Calculated properties

PBEsol gives the (11-20) surface of theta-TaN (space group P-6m2) (10.2 Å film) a surface energy per unit area of 3.46 J/m².

SevenNet-0 (machine-learned potential) gives the (110) face of NbP (niobium monophosphide) (space group I4_1md) (4.7-Å-thick slab) a surface energy per unit area of 1.61 J/m².

r2SCAN gives the (001) face of CoFe (space group Imma) (15.9-Å-thick slab) (remark: doubtful: it includes the strain energy of another functional's geometry) a surface energy per unit area of 2.54 J/m².

PBEsol predicts that the (010) face of SnSi2CGe2 (space group Imm2) (5.8-Å-thick slab) has a surface energy per unit area of 1.03 J/m².

revPBE gives the (001) face of B20 AlPt (space group P2_13) (9.7-Å-thick slab) (remark: doubtful: it includes the strain energy of another functional's geometry) a surface energy per unit area of 1.41 J/m².

PBE predicts that the (100) face of ZrTiSi2 (space group Pmn2_1) (9.3-Å-thick slab) has a surface energy per unit area of 1.83 J/m².

LDA predicts that the (010) face of beta-tungsten diphosphide (16.6-Å-thick slab) has a surface energy per unit area of 1.82 J/m².

PBE gives the (001) face of Cu3Zn2 (space group Immm) (6.7-Å-thick slab) a surface energy per unit area of 1.45 J/m².

PET-OMat-S (machine-learned potential) predicts that the (100) face of ThCr2Si2-type BaPd2As2 (6.8-Å-thick slab) has a surface energy per unit area of 0.57 J/m².

WC gives the (100) face of LiCuO2 (space group C2/m) (12.5-Å-thick slab) a surface energy per unit area of 0.45 J/m².

LDA predicts that the (10-10) surface of AuCuSb2 (space group P-3m1) (7.4 Å film) (remark: doubtful: it includes the strain energy of another functional's geometry) has a surface energy per unit area of 0.55 J/m².

PBEsol gives the (100) face of tetragonal hafnium(IV) oxide (8.9-Å-thick slab) a surface energy per unit area of 1.62 J/m².

r2SCAN gives the (10-10) face of PtAu (space group R-3m) (4.1-Å-thick slab) (remark: doubtful: it includes the strain energy of another functional's geometry) a surface energy per unit area of 1.43 J/m².

r2SCAN+SOC gives the (100) face of HfZrN (space group Pmn2_1) (8.2-Å-thick slab) (remark: doubtful: it includes the strain energy of another functional's geometry) a surface energy per unit area of 2.44 J/m².

PET-OMAD-S (machine-learned potential) gives the (100) face of HfTiO4 (hafnium titanate) (space group Pmma) (3.9-Å-thick slab) a surface energy per unit area of 0.78 J/m².

revPBE predicts that the (101) surface of BaZn2P2 (space group I4/mmm) (3.8 Å film) (remark: doubtful: it includes the strain energy of another functional's geometry) has a surface energy per unit area of 0.48 J/m².

EAM (force field) predicts that the (100) surface of Ni2Au (space group C2/m) (6.5 Å film) has a surface energy per unit area of 1.13 J/m².

WC gives the (10-11) face of hcp yttrium (13.6-Å-thick slab) (remark: doubtful: it includes the strain energy of another functional's geometry) a surface energy per unit area of 1.08 J/m².

PBE predicts that the (100) face of TaTiRu2 (space group Pmma) (8.8-Å-thick slab) (remark: doubtful: it includes the strain energy of another functional's geometry) has a surface energy per unit area of 2.13 J/m².

PET-OMAD-S (machine-learned potential) gives the (110) surface of Sc3Ga2N5 (space group I4/mmm) (8.8 Å film) a surface energy per unit area of 1.08 J/m².

r2SCAN predicts that the (001) face of Pb2SeTe (space group P-1) (7.3-Å-thick slab) has a surface energy per unit area of 0.39 J/m².

SevenNet-l3i5 (machine-learned potential) predicts that the (11-20) surface of Ga4AlP4As (space group R3m) (3.9 Å film) has a surface energy per unit area of 0.58 J/m².

PBE predicts that the (010) face of Sc2GaN3 (space group Immm) (4.5-Å-thick slab) has a surface energy per unit area of 0.84 J/m².

PBE+D3(BJ) gives the (0001) face of ilmenite-type magnesium metasilicate (9.2-Å-thick slab) a surface energy per unit area of 1.50 J/m².

PET-OMat-S (machine-learned potential) predicts that the (010) face of IrPtGeSi (space group P2_1/m) (3.6-Å-thick slab) has a surface energy per unit area of 1.07 J/m².

PET-OMAD-S (machine-learned potential) predicts that the (100) face of KAg3Se2 (space group C2/m) (15.1-Å-thick slab) has a surface energy per unit area of 0.50 J/m².

PET-OMAD-S (machine-learned potential) gives the (11-20) face of CuGaSSe (space group P3m1) (3.9-Å-thick slab) a surface energy per unit area of 0.21 J/m².

r2SCAN gives the (10-10) face of AgLiCl2 (space group R-3m) (6.5-Å-thick slab) (remark: doubtful: it includes the strain energy of another functional's geometry) a surface energy per unit area of 0.36 J/m².

PBEsol predicts that the (11-20) face of BAlNP (space group R3m) (7.9-Å-thick slab) has a surface energy per unit area of 1.64 J/m².

BLYP predicts that the (010) face of beta-TaNO (space group P2_1/c) (10.1-Å-thick slab) (remark: doubtful: it includes the strain energy of another functional's geometry) has a surface energy per unit area of 2.86 J/m².

PBEsol predicts that the (001) face of Ni2PdSb4 (space group C2/m) (10.6-Å-thick slab) has a surface energy per unit area of 0.64 J/m².

PET-OMat-S (machine-learned potential) gives the (100) face of GaAlAs2 (space group Pmn2_1) (6.1-Å-thick slab) a surface energy per unit area of 0.60 J/m².